Simulation summary

Si5Ge3 [P-43m, No. 215] by GFN1-xTB (tight binding) → Γ-point frequency of the computational cell's topmost phonon branch 411.9 cm-1, enthalpy of mixing ΔH_mix with respect to pure Fd-3m germanium and Fd-3m silicon -67.58 meV atom⁻¹
PtPd2Ni3Si3 [Amm2], (010) surface, 10.6 Å film by DFT-PBEsol (remark: doubtful: it includes the strain energy of another functional's geometry) → specific surface energy 2.14 J/m²
Mg2GeSiN4 [P21], C substituting for N (site 4 of 4), 1 in 16 by vdW-DF (remark: doubtful: it includes the strain energy of another functional's geometry) → substitution energy E_sub 3.62 eV
rutile stannic oxide(001) surface, 8.0 Å film by DFT (LDA) → electron affinity χ 6.26 eV; vs measured: SnO2 (rutile, P42/mnm): electron affinity = 4.5 eV (approximate, from conduction band minimum versus vacuum)